* monoclinic hafnium dioxide, arsenic incorporated on the oxygen sublattice, oxygen site having 3 hafnium neighbours, mean distance 2.08 Å, excess of spin-up over spin-down worth 0 μB at charge +1 and 1 μB at charge 0: DD-r2SCAN (remark: it has rearranged away from the named sites; one charge is never the lowest (negative U)) mass-weighted atomic displacement between the relaxed +1 and 0 charge states 5.35 amu^½ Å, maximum ionic displacement between the +1 and 0 charge states 0.49 Å